DFT results

r2SCAN+U predicts that Mg3NiO4 (No. 221) (at T = 300 K) has a phonon thermal conductivity (κ_ph) of 38 W/(m K), a κ_L (isotopically pure) of 40 W/(m K), a lattice thermal conductivity of a polycrystal with 100 nm grains of 16 W/(m K), a lattice thermal diffusivity of 11 mm²/s, a C_V per unit volume of 3.38 MJ/(m³ K) and a heat-capacity-weighted relative anharmonic linewidth (% of phonon frequency) of 0.88.